DFT results

formula & system & theory & remark & result \\
\hline
amorphous In-Ga-Zn oxide (In:Ga:Zn = 1:1:2) & O atom (bonded to 1 In, 1 Ga and 2 Zn; 3.44 Å from the defect) at an O vacancy holding two H (charge 0; as two H on metals; the missing O was bonded to 3 In and 1 Zn; nearest metals In at 2.1 Å, Zn at 2.3 Å, In at 2.5 Å, In at 2.6 Å and Zn at 3.4 Å) & LAK on r2SCAN geometries & such values missed their lab check; a learned potential made the glass; includes a lasting rearrangement of the glass & nuclear quadrupole coupling constant C_Q of ¹⁷O 1.83 MHz \\
amorphous Ga-Zn oxide (Ga:Zn = 2:1) & O atom (bonded to 3 Ga at 1.83 to 1.98 Å) (the lower in coupling of 2 such), defect-free, quenched sample 2 & DFT-r2SCAN & such values missed their lab check; a learned potential made the glass & nuclear quadrupole coupling constant C_Q of ¹⁷O 4.39 MHz; asymmetry η_Q of the quadrupole coupling tensor 0.33 \\